First-principles data

## isolated slab with 6 metal-atom layers built from bulk P21/c ZrO₂ in the (1̄11) orientation, clean, 1 Nb in place of Zr plus 1 N in place of O per 44 Å² surface cell, dopants in the second cation layer
r²SCAN+rVV10 results
remark: not checked against measurements
solution energy of Nb taking up monoclinic NbON and giving off monoclinic ZrO₂: 0.408 eV per Nb
vacuum-level step change ΔΔE_vac (doped minus undoped, dopant side minus opposite side): 0.13 eV

## diffusion of the pair of substitutional C and a vacancy on N sites along the Σ5 (210)[001] symmetric tilt grain boundary in rock-salt TiN
DFT (PBEsol) results
remark: not checked against measurements
defect segregation energy with respect to bulk TiN (negative = bound): -0.03 eV

## low quartz (silicon dioxide), interstitial sodium atom complexed with substitutional germanium on the silicon site, spin-polarized, total moment 1 μB at charge state 0 and 0 μB at charge state -1, not the lowest-energy structure but a metastable one at charge state -1
DFT (r2SCAN) results
remark: one charge is never the lowest (negative U); such values missed their lab check
ΔE_rel at q = 0, initial geometry q = -1: 1.70 eV
electron–phonon coupling strength (Huang–Rhys factor) in charge state 0, from the geometry of charge state -1: 40
effective phonon energy at charge 0, 0/-1 configuration coordinate: 36 meV
ΔE_rel at q = -1, initial geometry q = 0: 1.71 eV
electron–phonon coupling strength (Huang–Rhys factor) in charge state -1, from the geometry of charge state 0: 44
effective phonon energy at charge -1, 0/-1 configuration coordinate: 34 meV

## a free-standing (001) film of 6 cation layers cut from polar orthorhombic (Pca21) ZrO2, polar axis c, with 1 × (F⁻ added on the positive face and O replaced by F on the negative face) per 27 Å² cell
r²SCAN+rVV10 results
remark: not checked against measurements; rough, as the bare film leaves this phase
energy change relative to the clean slab per surface charge pair added, with HF uptake and H₂O release (negative if favourable): -1.760 eV

## rutile (titania), substitutional nickel on the titanium site, charge -2, spin 1, approx. D2h
r²SCAN on HSE06 geometries results
total net spin on nickel atoms: 1.65 electrons
total net spin on oxygen atoms: 0.25 electrons
total net spin on titanium atoms: 0.11 electrons

## bare Si(100) slab with p(2×2) dimer buckling, surface Si atom (bonded to 2 Si, and to O of the adsorbate; 0.3 Å below the adsorbate-free surface's top heavy atom; one of 2 alike) beside reacted RuO4 (inserted into a surface Si-Si bond), adsorbate coverage of 0.85 per nm²
r²SCAN on r²SCAN+rVV10 geometries results
remark: other products may be lower
net Bader charge of the silicon atom in the ground state: 0.96 e
Bader charge on Si in the core-hole state, including the charge of the hole: 0.17 e

## carbon (Fd3̄m, no. 227), sodium at a substitutional site, q = 0, S = 3/2, approximately T_d symmetry
r²SCAN on HSE06 geometries results
total net spin on carbon atoms: 2.84 electrons
total net spin on sodium atoms: 0.15 electrons

## pristine bixbyite-type In₂O₃(111), Cl atom (in Cl3Si; bonded to Si; Cl-Si 2.10 Å) of reacted SiCl4 (split into Cl3Si (on O) and Cl (on In)), adsorbate coverage of 0.56 per nm²
r²SCAN ΔSCF on r²SCAN+rVV10 geometries results
remark: its lab check passed, but had no case like this; other products may be lower
Cl 2p3/2 core-level binding energy (CLBE, from the surface's pre-adsorption vacuum level, aligned to one measured peak): 205.83 eV

## beta-gallium(III) oxide (C2/m, no. 12), oxygen-site vacancy complexed with substitutional beryllium on the gallium site, q = -1, 6-coordinate Ga and 3-coordinate O sites, point group C1 (approximately Cs)
DFT (r2SCAN) results
average Be–O bond length over 3 bonds to the defect Be: 1.584 Å
total spin magnetic moment: 0 μB

## amorphous Ru30Al45N25, melt-quenched
LDA on PBEsol geometries results
remark: its elements have begun to separate, so it may depend on the cell's size; not fully relaxed; a learned potential made the glass
g(E_F): 0.42 states/(eV atom)

## Cu₂Al₃ (P3̄m1, no. 164), isolated [21̄1̄0] wire in vacuum, 0.56 nm in diameter,, 7 atoms per unit cell, composition Al₄Cu₃
DFT (r2SCAN) results
remark: this method missed its lab check on elements' work functions
work function: 4.28 eV

## amorphous In-Zn mixed oxide with a molar In-to-Zn ratio of 1:5, O atom (bonded to 3 In and 1 Zn; 3.78 Å from the defect) at interstitial H (charge +1; as a hydroxyl; nearest metals Zn at 2.3 Å, Zn at 2.4 Å, In at 2.5 Å, In at 2.7 Å and Zn at 2.9 Å)
HSE06 on r²SCAN geometries results
remark: such values missed their lab check; a learned potential made the glass
¹⁷O quadrupole coupling constant (C_Q): 2.66 MHz

## (111) face of bare platinum, ordered monolayer of the phosphonic acid C10H6F17O3P (R-PO(OH)2 → RPO3H* + ½ H2, R = 1H,1H,2H,2H-perfluorodecyl), 1-molecule cell, 3 molecules/nm²
r²SCAN+rVV10 on rev-vdW-DF2 geometries results
remark: not checked against measurements
reaction energy per molecule relative to the uncoated surface and gas-phase molecules (negative = favorable): -1.91 eV
work function Φ of the uncoated substrate: 5.84 eV

## Ru(Me-amd)(CO) adsorbed on Al/Ru-terminated RuAl(110), Me-amd: N,N'-dimethylacetamidinate
r²SCAN+rVV10//rev-vdW-DF2 results
remark: the same calculation in rev-vdW-DF2 missed its lab check; the slab's lower magnetic state isn't used
ΔE_f (vs. Ru(s), CH₄(g), NH₃(g), H₂O(g), H₂(g)): 5.36 eV

## an extra Mg atom in amorphous TiB2, relaxed from the largest voids, mean over sites
PBEsol on r²SCAN geometries results
remark: the same calculation in r2SCAN missed its lab check; a learned potential made the glass; the glass settled further at some sites; other atoms move most in some hops; an estimate, as the glass settled further at some sites; single hops understate the barrier to diffusion
E_sol(TS) of the lowest-barrier hop, ref. bulk Mg: 4.34 eV

## α-Al2O3 (R-3c), C on Al's site next to Mg on Al's site, charge +1, spin 1/2, about C1 symmetry, nucleus: Al with 6 O at 1.86 to 1.96 Å, 1.91 Å from the atom with the most spin
hybrid DFT (HSE06) results
quadrupole coupling constant C_Q(²⁷Al): 1.88 MHz
electric field gradient asymmetry parameter: 0.72
∫(ρ↑ − ρ↓) dV over the atom's Voronoi cell: -0.006 electrons
integrated s spin density inside the atomic PAW sphere: -0.002 electrons
local p-channel spin population (PAW-sphere projection): -0.004 electrons
N_d↑ − N_d↓ in the atom's PAW sphere: -0.002 electrons

## monoclinic HfO2 (P21/c), Nb on Hf's site next to S on O's site, charge +1, on the O site with 3 Hf at 2.04 to 2.14 Å, atom: S with 1 Nb at 2.32 Å, 4 Hf at 2.41 to 3.19 Å and 9 O at 2.64 to 2.99 Å, part of the defect
r²SCAN ΔSCF results
remark: such values missed their lab check, which had only other elements
ΔE_B(S 2p) relative to S_O (q = 0): 0.49 eV
S 2p BE shift due to initial-state effects, relative to the S-on-O defect at q = 0: 0.64 eV
final-state screening term in ΔE_B(S 2p) relative to S_O(q = 0): -0.15 eV

## low-density amorphous InGaZnO₄ (4.75 g/cm³), H atom (neighbours Ga at 1.61 Å (which has 3 O), Ga at 1.91 Å (4 O); nearest O at 2.31 and 2.47 Å) at an O vacancy with one H 4.1 Å away (charge 0; as H on metal; the missing O was bonded to 1 In and 2 Ga; the metals nearest to the vacant site are In at 1.7 Å, Ga at 2.3 Å, Zn at 2.3 Å, Zn at 3.8 Å and Ga at 3.8 Å)
LAK on r²SCAN geometries results
remark: not checked against measurements; a learned potential made the glass; this form is never the stable one in HSE06
¹H isotropic hyperfine coupling constant: 11.7 MHz
smallest-magnitude eigenvalue of the ¹H hyperfine matrix: 10.2 MHz
¹H hyperfine coupling tensor principal component (intermediate in magnitude): 11.2 MHz
strongest principal hyperfine coupling to the hydrogen-1 nucleus: 13.6 MHz

## normal spinel magnesium aluminum oxide, interstitial nickel atom
DD-RSH-CAM results
remark: a lower state may be missing; less sure for a partly filled d or f shell; the host's gap may be too wide; this method missed its lab check
charge-state transition level (1+/2+) referenced to the VBM: 6.45 eV
charge-state transition level (1+/2+) under the CBM: 2.79 eV
charge-state transition level (0/1+) referenced to the VBM: 8.07 eV
charge-state transition level (0/1+) under the CBM: 1.17 eV
charge-state transition level (1-/0) referenced to the VBM: 8.42 eV
charge-state transition level (1-/0) under the CBM: 0.81 eV

## F⁻-induced rupture of the Si–Si bond in the model SiGe cluster Si(OH)₃-Si(SiH₃)₂GeH₃ in water, 3 additional explicit water molecules, 1 M etchant, associative mechanism
ωB97M-V/C-PCM//B3LYP-D4 results
remark: this method missed its lab check; the change with temperature is unreliable
log10(k_Eyring/s⁻¹) per bond at 80 °C with 1 mol/L etchant: 4.7

## N on Si's site near the interface of pseudomorphic Si0.75Ge0.25 on Si(001), Δz = 3.7 Å into Si from interface 1, site with coordination 4 (all Si)
hybrid DFT (HSE06) results
remark: one site in one model; this method missed its lab check
vertical trap level above E_V of Si₀.₇₅Ge₀.₂₅, charge state 0 → -1: 0.81 eV
reorganisation energy released in charge state -1 after vertical charge transition from 0: 0.18 eV
vertical trap level above E_V of Si₀.₇₅Ge₀.₂₅, charge state -1 → 0: 0.34 eV
reorganisation energy released in charge state 0 after vertical charge transition from -1: 0.28 eV
mass-weighted displacement ΔQ between charge states 0 and -1: 2.1 amu^½ Å

## amorphous mixed oxide of indium, gallium and zinc in the atomic proportions 1:3:6, Zn atom (bonded to 4 O; 3.67 Å from the defect) (the higher in coupling of 2 such) at interstitial H (charge -1; as H on metal; nearest metals Zn at 1.7 Å, Zn at 1.9 Å, Zn at 2.0 Å, Zn at 3.1 Å and Zn at 3.4 Å)
HSE06 on r²SCAN geometries results
remark: such values missed their lab check; a learned potential made the glass; usually not the lowest form at this charge; includes a lasting rearrangement of the glass
⁶⁷Zn NQCC (C_Q): 19.2 MHz

## interstitial O near the interface of SiO2 on Si0.75Ge0.25(001) strained to Si, 3.7 Å into the amorphous SiO2 from interface 2, bonded to 1 O + 1 Si at charge 0, bonded to 2 Si at charge -2
hybrid DFT (HSE06) results
remark: one site in one model
total spin magnetic moment (q = 0): 0.00 μB
distance from the O atom to its nearest bonded neighbour, O, charge state 0: 1.451 Å
IAO-based partial atomic charge on O at total charge 0: -0.50 e

## BiSbTe₃ (P2/m, no. 10), interstitial carbon atom, ordered alloy, chemical potentials referenced to the elemental phases
rev-vdW-DF2 with HSE06 band edges results
remark: an unsure finite-size correction; a lower state may be missing; not checked against measurements
E_form (E_F at midgap): 3.70 eV
energetically most favorable charge state, Fermi level halfway between VBM and CBM: -2 e